First-principles data

We ran r²SCAN+rVV10 on a surface O atom (bonded to 2 Hf, and to Si of the adsorbate; 0.1 Å above the adsorbate-free surface's top heavy atom) beside reacted SiMe3(NHSiMe3) (split into C3H9Si (on O) and C3H10NSi (on Hf)) on clean monoclinic HfO2(-111) surface (0.76 nm⁻² coverage) (remark: other products may be lower) and found that its minimum O–Hf bond length is 2.15 Å, its longest O-Hf bond distance is 2.19 Å and its O–Si bond length to the adsorbate is 1.66 Å.